First-principles data

According to r2SCAN, Ba2Mn2S5 [P4/mmm] has a log moment slope with log volume of 0.24 and a hydrostatic bulk modulus of 51.0 GPa.